With PBEsol, we obtain for the band of the symmetric C-H stretch of CH3 bonded to C (3 modes per cell) at the reacting site after the step N-H* + Hf(NEtMe)4 → N-Hf(NEtMe)3* + HNEtMe on α-cristobalite SiO2(101) with 4.9 NH2 per nm² (1.6 nm² cell) (remark: such values missed their lab check in r2SCAN+rVV10; one of several forms of this termination; the product may have lower forms) an intensity-weighted ⟨ν̃_harm⟩ of 2938 cm-1. With PBEsol, we obtain for the band of the antisymmetric deformation of CH3 bonded to Si (mixed with the antisymmetric deformation of CH3 bonded to N; 6 modes per cell) at the reacting site after the step SiMe3(NMe2) → SiMe3* + NMe2* on pristine α-Al₂O₃(0001) (1.4 nm² cell) (remark: such values missed their lab check in r2SCAN+rVV10; the product may have lower forms) an intensity-weighted ⟨ν̃_harm⟩ of 1381 cm-1. With r²SCAN, we obtain for a nitrogen self-interstitial in wurtzite gallium nitride (P6₃mc, No. 186) (charge +1, Cs symmetry, local vibrational mode: the highest of 2, mainly a stretch of N-N) a harmonic vibrational frequency of 1509 cm-1, a harmonic vibrational frequency with the defect's ¹⁴N replaced by ¹⁵N of 1485 cm-1 and a harmonic LVM frequency (¹⁵N instead of ¹⁴N on one atom 1.26 Å away from the defect nitrogen) of 1484 cm-1. With RPBE at r2SCAN's lattice, we obtain for a carbon self-interstitial in 4H-silicon carbide (P6₃mc, No. 186) (4H polytype, charge +2, Cs symmetry, local vibrational mode: the 2nd highest of 2, an asymmetric Si-C-Si stretch, in a phonon gap) (remark: its lab check passed, but had no case like this) a harmonic vibrational frequency of 701 cm-1. With RPBE at r2SCAN's lattice, we obtain for boron replacing silicon adjacent to carbon replacing nitrogen in β-silicon nitride (charge +1, C1 symmetry, local vibrational mode: the highest of 3) (remark: may lie within the host's longitudinal optical band) a harmonic vibrational frequency of 1161 cm-1. With r²SCAN, we obtain for calcium replacing hafnium adjacent to nitrogen replacing oxygen in monoclinic hafnium oxide (charge +1, at a 3-fold site of O, C1 symmetry, local vibrational mode: the only one, mainly a stretch of O-N) (remark: its lab check passed, but had no case like this) a harmonic vibrational frequency of 1373 cm-1, a harmonic vibrational frequency with the defect's ¹⁴N replaced by ¹⁵N of 1348 cm-1 and a harmonic frequency ω with an O atom 1.27 Å away from the defect's N labeled as ¹⁸O instead of ¹⁶O of 1339 cm-1. Calculations on the band of the C-H stretch of CH bonded to three Si (one mode per cell) at the reacting site after the step PH3(g) → PH2* + H* (at the two atoms of one dimer (bare Si and bare C)) on clean Si(001)-2×1 (2.4 nm² cell) with rev-vdW-DF2 (remark: the product may have lower forms) yield a harmonic frequency of 2918 cm-1. Calculations on gaseous TiBr3⁻ (triplet, anion of: titanium tribromide) with ωB97X-D3(BJ) yield a harmonic wavenumber of normal mode 1 of 6 in order of increasing frequency of 52 cm-1, a harmonic wavenumber of normal mode 2 of 6 in order of increasing frequency of 56 cm-1, a harmonic wavenumber of normal mode 3 of 6 in order of increasing frequency of 82 cm-1, a harmonic wavenumber of normal mode 4 of 6 in order of increasing frequency of 175 cm-1, a harmonic wavenumber of normal mode 5 of 6 in order of increasing frequency of 293 cm-1 and a harmonic wavenumber of normal mode 6 of 6 in order of increasing frequency of 326 cm-1. Calculations on gaseous ZrCl2⁻ (doublet, anion of: zirconium dichloride) with ωB97X-D3(BJ) yield a harmonic wavenumber of normal mode 1 of 4 in order of increasing frequency of 41 cm-1, a harmonic wavenumber of normal mode 2 of 4 in order of increasing frequency of 42 cm-1, a harmonic wavenumber of normal mode 3 of 4 in order of increasing frequency of 303 cm-1 and a harmonic wavenumber of normal mode 4 of 4 in order of increasing frequency of 353 cm-1. Calculations on the band of the symmetric As-H stretch of AsH2 bonded to Si (one mode per cell) at the reacting site after the step AsH3(g) → AsH2* + H* (at the two atoms of one dimer (bare Si and bare Si)) on clean Si0.5Ge0.5(001)-2×1 (2.5 nm² cell) with rev-vdW-DF2 (remark: the product may have lower forms) yield a harmonic frequency of 2029 cm-1. Calculations on gaseous RhBr(CO)⁺ (doublet, cation of: bromo(carbonyl)rhodium) with ωB97X-D3(BJ) yield a harmonic wavenumber of normal mode 1 of 6 in order of increasing frequency of 88 cm-1, a harmonic wavenumber of normal mode 2 of 6 in order of increasing frequency of 314 cm-1, a harmonic wavenumber of normal mode 3 of 6 in order of increasing frequency of 369 cm-1, a harmonic wavenumber of normal mode 4 of 6 in order of increasing frequency of 400 cm-1, a harmonic wavenumber of normal mode 5 of 6 in order of increasing frequency of 446 cm-1 and a harmonic wavenumber of normal mode 6 of 6 in order of increasing frequency of 2309 cm-1. With rev-vdW-DF2, we obtain for the band of the bend of CH bonded to two C (mixed with the skeletal bend at C bonded to two C and N; the 8th highest in wavenumber of 8 such; one mode per cell) at the reacting site after the step aniline → NHPh* + H* (aniline dissociates at a bond to H) on bare Cu(111) (0.9 nm² cell) (remark: such values missed their lab check in r2SCAN+rVV10; the product may have lower forms) a harmonic frequency of 725 cm-1. Calculations on the band of the rock of CH3 bonded to N (mixed with the N-C stretch of CH2 bonded to C and N; the higher in wavenumber of 2 such; 3 modes per cell) at the reacting site after the step Ge-H* + Hf(NEtMe)4 → Ge-Hf(NEtMe)3* + HNEtMe on H-terminated Ge(100)-(2×1) (one H per dimer atom) (1.3 nm² cell) with rev-vdW-DF2 (remark: the product may have lower forms) yield an intensity-weighted ⟨ν̃_harm⟩ of 1223 cm-1.